SiHMe3 adsorbed on dried amorphous SiO2, with strained, exposed Si and 1.4 free OH per nm², coverage 0.69 per nm², intact / RPBE-D3//r2SCAN+rVV10 (remark: the same calculation in r2SCAN+rVV10 missed its lab check; one small patch, and a learned potential made the glass; the surface is metastable, as it has a lower form; at best metastable, as a reacted form is lower in r2SCAN+rVV10) / adsorption energy (negative if bound): -0.56 eV
NO adsorbed on Ru(0001) / RPBE//rev-vdW-DF2 (remark: the same calculation in rev-vdW-DF2 missed its lab check) / adsorption energy E_ads (negative = bound): -2.18 eV / E_form (ref. NH3(g), H2O(g), H2(g)): 1.92 eV
OH adsorbed on hydroxylated monoclinic HfO2(-111), with 2.3 terminal OH and 2.3 bridging OH per nm², coverage 0.76 per nm², intact / HSE06-D3//r2SCAN+rVV10 (remark: not checked against measurements) / adsorption energy (negative if bound): -1.40 eV
MoF6 adsorbed on bare Si0.5Ge0.5(100), with buckled dimers (p(2×2)), coverage 0.82 per nm², intact / HSE06-D3//r2SCAN+rVV10 (remark: the same calculation in r2SCAN+rVV10 missed its lab check; partly dissociated, with a bond stretched by over 18%; the gap nearly closes, so it's sensitive to the cell and method; one random arrangement of the alloy) / adsorption energy (negative if bound): -3.16 eV